LDA run on tetragonal ordered AlAs0.5P0.5 in P-4m2, +3% uniaxial strain along [001], other dimensions held finished: static k value = 11.3
PET-OMat-S (machine-learned potential) run on Si2GeN4 in P21/m, +1.2% biaxial strain in the (100) plane finished: ΔE vs. the undeformed cell = 4.322 meV atom⁻¹, ⟨σ∥⟩ (tension positive) = 4.982 GPa
PBE+D3(BJ) run on hexagonal S4SnV in P-6m2 finished: cell volume per atom = 18.9 A^3/atom
MACE-MPA-0 (machine-learned potential) run on orthorhombic FeNi6Pt in Pmm2, -1% biaxial strain in the (010) plane finished: cell volume per atom = 11.6 A^3/atom
rev-vdW-DF2 run on WCrP2Cl2 in P-6m2 finished: density of states within about 0.2 eV of the Fermi energy = 0.830 states/eV per atom
PBE+D3 run on trigonal Se in P3121 finished: c33 = 87.17 GPa, c44 = 25.86 GPa, Poisson's ratio (Voigt–Reuss–Hill average) = 0.215, polycrystalline longitudinal elastic wave velocity vl = 2.736 km s⁻¹, transverse elastic wave velocity in the polycrystal = 1.648 km s⁻¹, elastic-constant Debye temperature TD = 183.5 K; vs experiment: Se (amorphous): Poisson's ratio 0.33, longitudinal speed of sound 1.84 km/s (ultrasonic), transverse speed of sound 0.96 km/s (290 K); Se (hexagonal, P3121): Debye temperature 150 K (determined at low temperature)
LDA run on monoclinic HfMoTe4 in Pm, on the lattice of WMoTe4 finished: calculated energy gap = 0.00 eV
GW (G₀W₀@PBE) run on In2YAlN4 in Cm finished: calculated min. direct gap = 1.426 eV